m-phase HfO2(010) film between TiN(001) contacts with 3.7 added oxygen atoms per square nanometer, Hf atom (bonded to 6 O at 2.06 to 2.19 Å; 2.6 Å from the defect's centre; 2.9 Å into the monoclinic HfO2(010) from the electrode's outer plane) at interstitial H (2.2 Å into the monoclinic HfO2(010) from the electrode's outer plane) in a stack | r2SCAN ΔSCF (remark: atoms' shifts narrowly missed their lab check; one small model of the interface; the oxide's binding energies are probably too high) | ΔEB(Hf 4f) relative to HfF4 vapor (solid referred to the Fermi level, vapor to the vacuum level): -8.14 eV